DFT results

Q: What does r²SCAN with spin–orbit coupling give for p-type carriers in hafnium germanate in No. 141?
A: The Seebeck coefficient α for a doping density of 1e+18/cm³ at 600 K is 812 μV/K, the Seebeck coefficient α for a doping density of 1e+19/cm³ at 600 K is 613 μV/K, the Seebeck coefficient α for a doping density of 1e+20/cm³ at 600 K is 416 μV/K and the Seebeck coefficient α for a doping density of 1e+21/cm³ at 600 K is 226 μV/K.

Task: estimate the r²SCAN with spin–orbit coupling result for p-type carriers in In2F3 in No. 12.
Answer: peak relaxation-time-normalized power factor at 300 K 7.0 ×10¹⁰ W/(m K² s), peak relaxation-time-normalized power factor at 600 K 17 ×10¹⁰ W/(m K² s) and peak relaxation-time-normalized power factor at 900 K 26 ×10¹⁰ W/(m K² s)

Task: estimate the HSE06 with spin–orbit coupling result for electrons in C6H5NO7PbS in P-1 (remark: The electrons are so heavy that they may hop rather than move in bands, which the calculation assumes).
Answer: Seebeck coefficient α for a doping density of 1e+18/cm³ at 900 K -754 μV/K, Seebeck coefficient α for a doping density of 1e+19/cm³ at 900 K -556 μV/K, Seebeck coefficient α for a doping density of 1e+20/cm³ at 900 K -357 μV/K and Seebeck coefficient α for a doping density of 1e+21/cm³ at 900 K -155 μV/K

Q: What does r²SCAN+U+rVV10 give for saltonseaite (K3NaMnCl6) (remark: without LO-TO splitting)?
A: The ω_max(Γ) is 242 1/cm.

Q: What does r²SCAN give for AgCO2 in P21/c?
A: The Raman shift of the strongest line is 1408 1/cm, the area percentage of the strongest Raman peak is 16, the differential Raman cross section per unit volume of the strongest line is 150 ×10⁻⁹ per cm per sr, the total Raman scattering efficiency is 910 ×10⁻⁹ per cm per sr and the ⟨ε_∞⟩ is 3.81.

Task: estimate the r²SCAN+U+rVV10 and HSE06 result for CsTi2Cl7 in No. 13.
Answer: optical dielectric constant 3.24, ε_ion 3.13, real part of the refractive index 1.80, optical anisotropy Δn 0.074, below-gap reflectance 0.082 and α_e 26.4 Å³ per formula unit

Task: estimate the HSE06 with spin–orbit coupling result for electrons in PtAsP in P213.
Answer: Seebeck coefficient α for a doping density of 1e+18/cm³ at 300 K -394 μV/K, Seebeck coefficient α for a doping density of 1e+19/cm³ at 300 K -207 μV/K, Seebeck coefficient α for a doping density of 1e+20/cm³ at 300 K -78 μV/K and Seebeck coefficient α for a doping density of 1e+21/cm³ at 300 K -58 μV/K

Q: What does r²SCAN with spin–orbit coupling give for Ag2CuPS4 in No. 82?
A: The Seebeck coefficient at zero doping and 900 K with 1/τ(E) ∝ DOS(E) is -783 μV/K.

Q: What does r²SCAN+rVV10 give for silicon monoselenide in No. 36 (at 300 K)?
A: The cutoff frequency for 50% of the phonon heat transport in 100 nm grains is 97 1/cm and the cutoff frequency for 90% of the phonon heat transport in 100 nm grains is 277 1/cm.

Q: What does r²SCAN+U give for CoMn4O8 in No. 12 (at 600 K)?
A: The cutoff frequency for 50% of the phonon heat transport in 100 nm grains is 116 1/cm and the cutoff frequency for 90% of the phonon heat transport in 100 nm grains is 363 1/cm.

Task: estimate the r²SCAN+rVV10 result for Ca2CdAs2 in Cmc21 (at 600 K).
Answer: κ_L ∥ a (within one 100 nm grain) 1.1 W/mK, lattice thermal conductivity along the b axis within a single 100 nm grain 0.69 W/mK and single-grain lattice thermal conductivity κ_l (c axis, 100 nm grain) 0.78 W/mK

Task: estimate the r²SCAN result for YInV2O8 in I-4m2.
Answer: Frohlich constant for electrons 3.71, electron-polaron binding energy E_b 235 meV, electron polaron effective mass 5.2 mₑ, hole Fröhlich coupling constant 5.37, E_b (hole polaron) 346 meV and mean LO phonon frequency ω_LO 60 meV